DFT results

Calculations on O interstitial near the amorphous Al2O3/amorphous InGaZnO4 interface (2.3 Å into the amorphous Al2O3 from interface 1, bonded to 1 Al + 1 In + 1 O at charge +1, bonded to 2 Al + 1 In at charge -2, Fermi level at the VBM of amorphous InGaZnO4, against O2 molecules) with HSE06 (remark: one site in one model; not checked against measurements) yield a formation energy (q = +1) of -0.01 eV.
Calculations on single Cr atom on S-deficient freestanding monolayer 1T-TiS2, with a closest pair of S atoms removed from the top and bottom surfaces with rev-vdW-DF2 on r2SCAN+rVV10 geometries (remark: the same calculation in r2SCAN+rVV10 missed its lab check; includes a lasting relaxation of the sheet; the empty opening is metastable) yield a saddle-point energy for passing through, measured from the free-atom limit of -1.98 eV and a relative energy of the pass-through transition state (zero: adatom on pristine sheet) of 1.49 eV.
Calculations on initially bare Si0.5Ge0.5(100), with buckled dimers (p(2×2)), after adsorbing 1.6 HCl per nm² (periodic surface cell, 1.23 nm² in area) with r2SCAN+rVV10 (remark: from a provisional projection; one random arrangement of the alloy) yield a mean ICOHP prior to modification of the retained back-bonds to Ge and Si neighbours, for surface Si later bound to 1 newly introduced Cl of -5.57 eV and an ICOHP averaged over the intact back bonds from surface Si carrying 1 added Cl to its Ge and Si neighbors, after modification of -5.16 eV.
With r2SCAN+rVV10//rev-vdW-DF2, we obtain for the reaction chain-C6* → CCCCC* + C* on Al-terminated Al3Ti(110) (chain-C6: a chain of bare carbon atoms) (remark: not checked against measurements) a ΔE_rxn (species adsorbed separately) of 0.46 eV.